Simulation summary

Compound, Space group, Case, Method, Remark, Result
bare W(110) slab, -, "reaction [C2H6N]* + HfI4 → I* + [C2H6N]HfI3 at a full inhibitor layer of bis(dimethylamino)dimethylsilane (bound by SiMe2(NMe2)2 → SiC4H12N* + C2H6N*; 1.3 per nm²), 1.48 nm² cell, gas at 10 Pa", transition-state theory on rev-vdW-DF2//r2SCAN+rVV10, not checked against measurements; an unconfirmed saddle; with estimated vibrations, "log10 of the net rate per site in s⁻¹ at 150 °C, ignoring competing reactions -5.8; log10 of the net rate per site in s⁻¹ at 250 °C, ignoring competing reactions -4.9; log10 of the net rate per site in s⁻¹ at 350 °C, ignoring competing reactions -4.3"
"distorted, bare (100) slab of cubic TaN", -, "surface Ta atom (bonded to 5 N, and to C of the adsorbate; 0.7 Å below the adsorbate-free surface's top heavy atom) beside intact adsorbed SiMe3(NHSiMe3), coverage 0.65 per nm²", RPBE ΔSCF on r2SCAN+rVV10 geometries, "its lab check passed, but had no case like this; the thin slab distorts; the surface is metastable, as it has a lower form; the slab is probably too thin, so it may be 0.4 eV off; its calibration, in a metal, may not carry over; at best metastable, as a reacted form is lower", binding energy Eb of the tantalum 4f7/2 level with respect to the Fermi energy after calibration to one experimental line 23.78 eV
"In-Ga-Zn oxide (amorphous, 3:1:1 metal atomic ratio)", -, "O atom (bonded to 3 In and 1 Ga; to 2 In and 1 Ga without the defect; 2.88 Å from the defect) at interstitial H (charge -1; as a hydroxyl; nearest metals In at 2.7 Å, In at 2.7 Å, In at 2.9 Å, In at 3.0 Å and Ga at 3.0 Å)", LAK on r2SCAN geometries, "such values missed their lab check; a learned potential made the glass; metals trap two of the electrons, and in HSE06 such forms are almost never as stable as charge +1", ¹⁷O quadrupole coupling constant (C_Q) 2.33 MHz
a-InGaZnO4, -, "Ga atom (neighbours O at 1.81, 1.83, 1.86 and 1.90 Å; nearest metal Zn at 2.93 Å; 3.64 Å from the defect) at interstitial H (charge +1; as a hydroxyl; nearest metals In at 2.6 Å, In at 2.7 Å, Ga at 3.0 Å, Ga at 3.0 Å and Zn at 3.4 Å)", HSE06 on r2SCAN geometries, "such values missed their lab check; a learned potential made the glass; the sign means little, as η is near 1", C_Q (e²qQ/h) of ⁷¹Ga 14.6 MHz; electric field gradient asymmetry parameter 0.92
L12 Al3Sc, Pm-3m, niobium replacing aluminum, PBEsol, not checked against measurements, "ΔEf at a hydrostatic volume change ΔV/V0 = -1.5% 61 meV; ΔEf at a hydrostatic volume change ΔV/V0 = +1.5% -58 meV; formation energy relative to the unstrained crystal at -2% biaxial strain in the (001) plane, most stable orientation 15 meV; formation energy relative to the unstrained crystal at +2% biaxial strain in the (001) plane, most stable orientation -185 meV; formation energy at -1% strain under [100] uniaxial stress relative to the unstrained crystal, energetically most favourable orientation 2 meV; formation energy at +1% strain under [100] uniaxial stress relative to the unstrained crystal, energetically most favourable orientation -66 meV"
m-HfO2, -, "sodium replacing hafnium, net spin 2 μB at charge +1 and 1 μB at charge 0", r2SCAN, the same atoms are lower as another defect; one charge would lose its carrier to a band; this method missed its lab check, trap level Et − Ev (0/+) -0.03 eV; trap depth Ec − Et (0/+) 4.62 eV
"initially bare Ni(100), after adsorbing 12.5 N per nm²", -, 0.96 nm² cell, r2SCAN+rVV10, "a lower structure may exist; a rebuilt layer, which a real surface needn't reach; its electronic state is in doubt; the slab may be too thin; this method missed its lab check on level shifts", surface work function 4.89 eV; work function change relative to the unmodified surface -0.17 eV
TiSi2, Fddd, V_Si–N complex, PBEsol on rescaled r2SCAN geometries, not checked against measurements, log10 of the vacancy concentration per host atom required to trap 50% of the N at 100 °C -18.0; log10 of the vacancy concentration per host atom required to trap 50% of the N at 400 °C -10.3; log10 of the vacancy concentration per host atom required to trap 50% of the N at 800 °C -6.7
diamond cubic Si, Fd-3m, "N on Si's site next to a vacancy of Si, in its lowest form at each charge", DD-r2SCAN, -, "Ω_rel for q = +1 with EF at the valence-band maximum -28.0 Å3; relaxation volume in charge state +1 with the Fermi level at the conduction band minimum -30.7 Å3; change in formation energy per unit tensile biaxial strain in the (001) plane for charge state +1 with the Fermi level at the valence band maximum 219 meV/%; strain derivative of the defect formation energy for uniaxial stress along [110] (tensile strain positive), charge state +1, EF at the VBM, minimum over defect orientations 3 meV/%; max ∂E_form/∂ε for [110] uniaxial stress, tension positive, maximum taken over orientations, charge state q = +1, εF = VBM 201 meV/%"
the aqueous cleavage of the B-O bond of B(OH)2-OSi(OH)3 (a cluster model of borosilicate glass) by water (helped by acetic acid), -, "3 further explicit waters, etchant at 1 mol/L, associative path", ωB97M-V/C-PCM//B3LYP-D4, this method missed its lab check, "reactant-complex free energy at 25 °C, referenced to the free reactants 10.2 kJ/mol; first transition-state free energy referenced to the reactants at infinite separation (boron–oxygen bond formation, 25 °C) 44.5 kJ/mol; relative Gibbs energy of intermediate 1 (adduct, 25 °C, separated reactants = 0) 28.5 kJ/mol; relative Gibbs energy of the adduct INT2 (25 °C, separated reactants as zero) 48.1 kJ/mol; free energy at 25 °C of the third activated complex (cleavage of the B-O bond) with the separated reactants taken as zero 49.6 kJ/mol; free energy of the product complex with respect to the isolated reactants at 25 °C 22.0 kJ/mol"
gas-phase dissociative electron attachment e⁻ + SnCl3(SMe) → SnCl3⁻ + SMe, -, -, PBE0-D3(BJ)//ωB97X-D3(BJ), not checked against measurements, 0 K thermochemical threshold energy -1.32 eV
zinc blende GaN with Ca on 25% of the cation sites and Ta on 12.5% of the cation sites, -, "stress-free, one quasi-random Ga30Ca12Ta6N48 cell", r2SCAN+rVV10, -, effective CN of N 3.3; mean bond length around N 1.981 Å
the aqueous cleavage of the Si-N bond of SiF3-N(SiH3)2 (a cluster model of silicon nitride) by OH⁻ with N(CH3)4⁺, -, "3 further explicit waters, etchant at 1 mol/L, its parts already together, an alternative to the lowest path found, associative path", r2SCAN-D4/SMD//B3LYP-D4, "this method missed its lab check; rough, as a constrained structure stands in for a saddle; ωB97M-V's Si-N barriers are far below those from measured etch rates", "ΔG‡(25 °C, largest rise from reactants or any earlier minimum) 71.7 kJ/mol"
Cu, Fm-3m, "interstitial O paired with Ag substituting for Cu, 108-site supercell", PBEsol on rescaled r2SCAN geometries, not checked against measurements, E_bind for the most energetically favourable geometry found (positive if bound) 0.119 eV
"In-Ga-Zn oxide (amorphous, 4:2:3 metal atomic ratio)", -, "O atom (bonded to 2 Ga and 2 Zn; 2.70 Å from the defect) at an O vacancy (charge +2; the missing O was bonded to 1 In, 1 Ga and 2 Zn; nearest metals Zn at 2.3 Å, Zn at 2.3 Å, Ga at 2.9 Å, Ga at 3.2 Å and In at 3.7 Å)", r2SCAN, "not checked against measurements; a learned potential made the glass; includes a lasting rearrangement of the glass; without the cell's charged background, about 0.2 eV higher per unit of positive charge; with the core hole its sign may differ", initial-state O 1s core-level binding energy shift relative to the O average in the defect-free film 0.68 eV; initial-state chemical shift of the O 1s XPS binding energy from the same atom's defect-free value -0.11 eV
cleavage of the SiH–NSi2H6 bond in gas-phase SiH(NSi2H6), -, -, PBE0-D3(BJ)//ωB97X-D3(BJ), not checked against measurements, 0 K bond dissociation energy 4.50 eV
splitting of [BF2(OH)-OH]⁻ at its B-O bond by HF with water as the solvent, -, "3 further explicit waters, etchant at 1 mol/L, dissociative path", r2SCAN-D4/SMD//B3LYP-D4, "this method missed its lab check; rough, as its top isn't a saddle", "ΔG‡(25 °C, largest rise from reactants or any earlier minimum) 55.4 kJ/mol; log10 of the per-bond transition state theory rate in s⁻¹ at 25 °C in 1 M etchant 3.1"
the gas-phase ion-pair formation e⁻ + GeCp2 → GeCp⁺ + Cp⁻ + e⁻, -, -, r2SCAN-D4//ωB97X-D3(BJ), not checked against measurements, 0 K thermochemical threshold energy 6.08 eV
beta-Ga2O3, C2/m, "vacancy of Ga, charge 0, spin 1/2, on the Ga site with 4 O at a mean 1.84 Å, about C1 symmetry, nucleus: O with 1 O at 1.31 Å and 1 Ga at 2.20 Å, with the most spin", r2SCAN on HSE06 geometries, this charge is never the stable one; in a test radical the isotropic part was over 25% off the all-electron value, ¹⁷O hyperfine coupling (Axx + Ayy + Azz)/3 -80.2 MHz; electron–nuclear dipolar coupling constant T for ¹⁷O (A∥ = A_iso + 2T) -99.0 MHz
conversion of adsorbed Co(tmeda)Cl2 and adsorbed AlCl2 to adsorbed Co(tmeda)Cl and adsorbed AlCl3 on the Al/Co termination of CoAl(110), -, tmeda: tetramethylethylenediamine, harmonic transition-state theory on RPBE//rev-vdW-DF2, "a lower minimum than the products' lies just after the saddle; only an estimate, as no saddle converged", log10 of the reverse reaction rate per site in s⁻¹ at unit coverages and 300 °C 8.0
a 3-atom Bi cluster on bare AlN(10-10), -, "lowest form found, unreacted with the surface", PBEsol, the same calculation in r2SCAN+rVV10 missed its lab check, "−E_form per atom of the adsorbed cluster, relative to isolated adatoms (positive = stable) 0.77 eV; energy cost of splitting off one atom as an isolated adatom 0.75 eV; cluster binding energy per atom with respect to atoms in vacuum (> 0 if bound) 2.97 eV"
Rh, Fm-3m, "suspended (110)-oriented film, 1.75 nm in thickness,, 13 atomic layers, 300 K, current along [1-10]", PBEsol on rescaled r2SCAN geometries, not checked against measurements; functionals differ widely on its moments, G_ball/W 37.6 G₀/nm; area-specific ballistic conductance G_bal/A 1.68 ×10¹⁵ S/m²; (G_bal/A)/(G_bal/A)_bulk 0.721; conductivity relative to bulk at the same constant relaxation time 0.564
a-SiO2 (4.1 OH/nm²), -, "reaction [C2F3O2]* + MoO2Cl2 → Cl* + [C2F3O2]MoO2Cl at a full inhibitor layer of CF3COOH (bound by CF3COOH + OH* → C2O2F3* + H2O; 3.4 per nm²), 1.45 nm² cell, gas at 10 Pa", transition-state theory on optB88-vdW//r2SCAN+rVV10, not checked against measurements; one patch of a glass that a learned potential made; the slab has a lower form; with estimated vibrations, "log10 of the net rate per site in s⁻¹ at 250 °C, ignoring competing reactions -12.7; log10 of the net rate per site in s⁻¹ at 400 °C, ignoring competing reactions -10.1; log10 of the net rate per site in s⁻¹ at 550 °C, ignoring competing reactions -8.4"
a-In-Zn-O (cation ratio In:Zn = 1:3), -, "O atom (bonded to 1 In and 3 Zn at 2.00 to 2.17 Å), defect-free, quenched sample 2", LAK on r2SCAN geometries, such values missed their lab check; a learned potential made the glass, ¹⁷O quadrupole coupling constant (C_Q) 2.92 MHz